At the DFT-HSE06 level, C on Mg's site in MgO (Fm-3m) (charge -2, 2 unpaired electrons, C relaxed off the site, like an interstitial beside a vacancy) shows a d(C–O) for the nearest O atom among the neighbours of C and of its original site of 1.34 Å, a C–O bond-stretching force constant (closest O atom among the neighbours of C and of its original site) of 40.0 eV/Å², a length of each of the 2 shortest C–Mg contacts, counting neighbors of C and of its unrelaxed position of 2.07 Å, a C–Mg bond-stretching force constant k (2 closest Mg among the neighbours of C and of its original site) of 7.8 eV/Å², a C–O distance for the 2nd to 3rd nearest O atoms among the neighbors of C and of its initial site of 2.61 Å and a C–O stretching force constant for the 2nd to 3rd nearest O atoms among the neighbors of C and of its initial site of 2.1 eV/Å². According to DFT-r2SCAN, a Cᵢ center in α-Al₂O₃ (R3̄c, #167) (charge state +4) has a C–O distance to the 3 nearest O neighbors of 1.29 Å and a k_stretch(C–O) for the 3 nearest O atoms of 34.3 eV/Å². According to DFT-r2SCAN, a C(O) center in monoclinic HfO₂ (P2₁/c, #14) (threefold-coordinated O site, charge state +4, C relaxed off-site into an interstitial–vacancy-like configuration) has a d(C–O) for the nearest O atom among the neighbours of C and of its original site of 1.31 Å, a C–O bond-stretching force constant (closest O atom among the neighbours of C and of its original site) of 32.4 eV/Å², a 2nd shortest C–O distance, counting neighbors of C and of its unrelaxed position of 1.32 Å, a C–O bond-stretching force constant k (2nd closest O among the neighbours of C and of its original site) of 29.0 eV/Å², a C–O distance for the 3rd nearest O atom among the neighbors of C and of its initial site of 2.33 Å and a k_stretch(C–O) for the 3rd closest O to C among those adjacent to it or to its initial site of -0.2 eV/Å². According to DFT-PBEsol, a C(Be) center in alpha-BeO (q = -4, off-site relaxation to a geometry resembling C_i + neighboring vacancy) has a d(C–O) for the nearest O atom among the neighbours of C and of its original site of 1.44 Å, a C–O bond-stretching force constant (closest O atom among the neighbours of C and of its original site) of 22.9 eV/Å², a length of each of the 2 shortest C–Be contacts, counting neighbors of C and of its unrelaxed position of 1.66 Å, a C–Be bond-stretching force constant k (2 closest Be among the neighbours of C and of its original site) of 13.1 eV/Å², a C–Be distance (3rd to 4th nearest Be among the neighbors of C and of its initial site) of 1.72 Å and a C–Be bond-stretching force constant (3rd to 4th closest Be atoms among the neighbours of C and of its original site) of 8.6 eV/Å².